According to transition-state theory on HSE06-D3(BJ)//r²SCAN+rVV10, the reaction Hf(NMe2)4 → Hf(NMe2)3* + NMe2* (opening one of the surface's Si-N bonds; Hf(NMe2)4 = tetrakis(dimethylamido)hafnium) on a-Si₃N₄ (F: 4.3 nm⁻², NH: 4.3 nm⁻²) (A = 1.16 nm², P = 10 Pa) (remark: r2SCAN+rVV10 missed its lab check on sticking probabilities; crowded by its periodic images; its edge-sharing tetrahedra may be unusually reactive; one patch of a glass that a learned potential made; the saddle may be that of another motion; the slab has a lower form) has a log10 of the first-order rate constant for reaction of the adsorbed species, in s⁻¹, at 250 °C of 9.1.